formula, theory, remark, energy of interstitial or interstitialcy Al above the most favourable Al configuration there [eV]
intergranular diffusion of Al along the Σ5 (001) twist grain boundary of fcc Cu, DFT-r2SCAN, this method missed its lab check; may depend on the cell's width, 0.61